DFT results

Calculations on ScGaGeSiO7 (P1) (-2% biaxial strain in the (001) plane) with r²SCAN yield an atomic volume of 11 Å³/atom.
With PET-OMat-S (machine-learned potential), we obtain for CeNiSn (Pnma, no. 62) (started as Pnma) an energy relative to the P63/mmc phase of -59.79 meV atom⁻¹.
Calculations on Cd₂SbTaAs₄ (Pmm2, no. 25) with r²SCAN yield a theoretical density of 6.062 g/cm^3, a mean nearest-neighbor separation of 2.562 Å, a lattice parameter a of 4.227 Å, a b lattice parameter of 8.945 Å, a length of lattice vector c of 5.994 Å and an avg. NN distance at the Cd site (4 neighbors) of 2.670 Å.
With PW91, we obtain for MgScGaSnN4 (Pm) (+3.6% biaxial strain in the (100) plane) a calculated smallest direct gap of 0.922 eV.